Computed values

Formula, Functional, Remark, Result
Pnma Ni2Ge(101) on P42/mnm MnF2(110), r2SCAN+rVV10, this method failed a lab check: work of separation, work of separation 0.651 J/m²
SnO2(100) [P42/mnm] covered by BaSnO3(110) [Pm-3m], r2SCAN+rVV10, -, work of separation 2.26 J/m²; shortest distance across 2.03 Å; interface dipole -1.43 eV
AlInN2(010) [Pmc21] [wurtzite (10-10)] covered by HoN(100) [Fm-3m], r2SCAN+rVV10, -, work of separation 1.64 J/m²; shortest distance across 2.25 Å; interface dipole -0.843 eV
CaSe(100) [Fm-3m] covered by PtS2(0001) [P-3m1], r2SCAN+rVV10, -, work of separation 0.353 J/m²; shortest distance across 3.36 Å; interface dipole 0.449 eV
P63/mmc Al5C3N(0001) on P-6m2 GaSe(0001), r2SCAN+rVV10, -, work of separation 0.317 J/m²; shortest distance across 3.28 Å; interface dipole -0.0496 eV
SrO(100) [Fm-3m] covered by GaP(100) [F-43m], r2SCAN+rVV10, -, work of separation 0.942 J/m²; shortest distance across 1.88 Å; interface dipole 2.59 eV
GaF3(10-14) [R-3c] covered by Ba4As2O(001) [I4/mmm], r2SCAN+rVV10, -, work of separation 0.612 J/m²; shortest distance across 2.60 Å; interface dipole -2.32 eV
MoS2(0001) [R3m] covered by AlF3(0001) [R-3c], r2SCAN+rVV10, -, work of separation 0.176 J/m²; shortest distance across 2.94 Å; interface dipole -0.00393 eV
P-1 HfZrO4(001) [baddeleyite (001)] on P2/c YTaO4(001), r2SCAN+rVV10, -, work of separation 2.87 J/m²; shortest distance across 2.18 Å; interface dipole -0.0253 eV
W(110)/NaCl(001), r2SCAN+rVV10, this method failed a lab check: a work of adhesion's change between two substrates, work of separation 0.420 J/m²; work of adhesion (at most twice the metal's surface energy) 0.416 J/m²; contact angle 153 degrees
"Ca4P2O(101) [I4/mmm] covered by Ba2SnO4(001) [I4/mmm], lattice match 2", r2SCAN+rVV10, -, work of separation 1.00 J/m²; shortest distance across 2.23 Å; interface dipole -1.44 eV
Al(111)/HfC(001), r2SCAN+rVV10, -, work of separation 2.12 J/m²; work of adhesion (at most twice the metal's surface energy) 2.06 J/m²; contact angle 0 degrees; spacing 2.33 Å